Computed values

amorphous indium gallium zinc oxide with an atomic ratio of In:Ga:Zn = 4:2:3, Zn atom (neighbours O at 1.99, 2.00 and 2.02 Å; H at 1.57 Å; nearest metal In at 3.06 Å; 1.57 Å from the defect) at interstitial H (charge -1; as H on metal; nearest metals Zn at 1.6 Å, In at 2.1 Å, In at 2.9 Å, In at 3.0 Å and In at 3.1 Å) by LAK on r2SCAN geometries (remark: such values missed their lab check; a learned potential made the glass; usually not the lowest form at this charge) → QCC C_Q for Zn-67 -24.6 MHz, EFG asymmetry parameter η 0.85
amorphous indium-zinc oxide (1:3 In:Zn), Zn atom (bonded to 4 O; 3.03 Å from the defect) at interstitial H (charge +1; as a hydroxyl; nearest metals Zn at 2.2 Å, Zn at 2.3 Å, In at 2.7 Å, In at 2.8 Å and Zn at 2.9 Å) by r²SCAN (remark: such values missed their lab check; a learned potential made the glass) → QCC C_Q for Zn-67 22.1 MHz, EFG asymmetry parameter η 0.79
non-crystalline InGaZnO<sub>4</sub> formed by cooling at 3 kelvin per picosecond, Zn atom (bonded to 4 O; 3.30 Å from the defect) at an O vacancy holding one H (charge -1; as H on metal; the missing O was bonded to 2 Ga and 2 Zn; nearest metals Zn at 1.3 Å, Zn at 1.6 Å, Ga at 2.3 Å, In at 2.8 Å and Ga at 3.2 Å) by LAK on r2SCAN geometries (remark: such values missed their lab check; a learned potential made the glass; it may ionize in a larger cell; metals trap two of the electrons, and in HSE06 such forms are almost never as stable as charge +1) → QCC C_Q for Zn-67 -14.6 MHz
amorphous In-Ga-Zn oxide (In:Ga:Zn = 1:3:2), Zn atom (bonded to 4 O at 1.92 to 2.22 Å), defect-free, quenched sample 7 by r²SCAN (remark: such values missed their lab check; a learned potential made the glass) → QCC C_Q for Zn-67 35.9 MHz, EFG asymmetry parameter η 0.37
amorphous In-Zn oxide (In:Zn = 2:1), Zn atom (bonded to 4 O; 2.98 Å from the defect) at interstitial H (charge +1; as a hydroxyl; nearest metals In at 2.6 Å, In at 2.6 Å, Zn at 2.7 Å, Zn at 2.8 Å and Zn at 3.0 Å) by HSE06 on r2SCAN geometries (remark: such values missed their lab check; a learned potential made the glass; includes a lasting rearrangement of the glass) → QCC C_Q for Zn-67 24.0 MHz
amorphous In-Zn oxide (In:Zn = 1:1), Zn atom (bonded to 4 O at 1.93 to 2.01 Å) (the higher in coupling of 2 such), defect-free, quenched sample 2 by HSE06 on r2SCAN geometries (remark: such values missed their lab check; a learned potential made the glass) → QCC C_Q for Zn-67 19.7 MHz
amorphous gallium-zinc oxide (1:2 Ga:Zn), Zn atom (neighbours O at 1.88, 1.89 and 1.93 Å; nearest metal Ga at 2.91 Å; 2.44 Å from the defect) at interstitial H (charge +1; as a hydroxyl; nearest metals Ga at 2.4 Å, Zn at 2.4 Å, Zn at 2.4 Å, Zn at 2.7 Å and Zn at 2.9 Å) by HSE06 on r2SCAN geometries (remark: such values missed their lab check; a learned potential made the glass; includes a lasting rearrangement of the glass) → QCC C_Q for Zn-67 50.9 MHz, EFG asymmetry parameter η 0.41
amorphous indium gallium zinc oxide with an atomic ratio of In:Ga:Zn = 1:3:6, Zn atom (bonded to 4 O; 2.23 Å from the defect) at an O vacancy (charge +2; the missing O was bonded to 2 In, 1 Ga and 1 Zn; nearest metals In at 2.0 Å, Zn at 2.2 Å, Ga at 2.3 Å, In at 2.7 Å and Zn at 3.3 Å) by HSE06 on r2SCAN geometries (remark: such values missed their lab check; a learned potential made the glass; includes a lasting rearrangement of the glass) → QCC C_Q for Zn-67 24.1 MHz
amorphous gallium-zinc oxide (1:5 Ga:Zn), Zn atom (bonded to 4 O at 1.90 to 2.04 Å), non-defective cell, melt-quench realization 1 by r²SCAN (remark: such values missed their lab check; a learned potential made the glass) → QCC C_Q for Zn-67 -18.9 MHz, EFG asymmetry parameter η 0.10
amorphous indium gallium zinc oxide with an atomic ratio of In:Ga:Zn = 2:1:1, Zn atom (bonded to 5 O; 3.41 Å from the defect) at interstitial H (charge -1; as H on metal; nearest metals Ga at 1.7 Å, Ga at 1.7 Å, Ga at 2.8 Å, Ga at 3.1 Å and Zn at 3.3 Å) by HSE06 on r2SCAN geometries (remark: such values missed their lab check; a learned potential made the glass; usually not the lowest form at this charge) → QCC C_Q for Zn-67 -41.8 MHz
amorphous indium gallium zinc oxide with an atomic ratio of In:Ga:Zn = 1:1:2, Zn atom (bonded to 4 O; 2.34 Å from the defect) at interstitial H (charge -1; as H on metal; nearest metals Zn at 1.7 Å, In at 2.1 Å, Zn at 2.3 Å, Ga at 2.6 Å and In at 3.2 Å) by LAK on r2SCAN geometries (remark: such values missed their lab check; a learned potential made the glass; usually not the lowest form at this charge; the sign means little, as η is near 1) → QCC C_Q for Zn-67 21.9 MHz
amorphous indium gallium zinc oxide with an atomic ratio of In:Ga:Zn = 2:1:3, Zn atom (bonded to 4 O; 3.56 Å from the defect) at an O vacancy holding one H (charge +1; as H on metal; the missing O was bonded to 1 In and 2 Zn; nearest metals Zn at 2.0 Å, Zn at 2.2 Å, In at 2.5 Å, Zn at 3.0 Å and In at 3.1 Å) by r²SCAN (remark: such values missed their lab check; a learned potential made the glass) → QCC C_Q for Zn-67 20.5 MHz, EFG asymmetry parameter η 0.69
amorphous In-Ga-Zn oxide (In:Ga:Zn = 1:1:4), Zn atom (neighbours O at 1.90, 1.92, 1.99 and 2.13 Å; nearest metal Zn at 2.83 Å; 2.36 Å from the defect) at interstitial H (charge +1; as a hydroxyl; nearest metals Zn at 2.3 Å, Zn at 2.4 Å, Zn at 2.4 Å, Zn at 2.6 Å and Zn at 2.7 Å) by LAK on r2SCAN geometries (remark: such values missed their lab check; a learned potential made the glass; includes a lasting rearrangement of the glass; the sign means little, as η is near 1) → QCC C_Q for Zn-67 27.4 MHz, EFG asymmetry parameter η 0.92